DFT results

We ran optB86b-vdW on As3Te2 [No. 166] and found that its magnetic moment per atom is 0.00 Bohr magnetons per atom.
When CsSrH3 [Pm-3m] is calculated with r2SCAN+rVV10, the magnetic moment per atom is 0.00 Bohr magnetons per atom.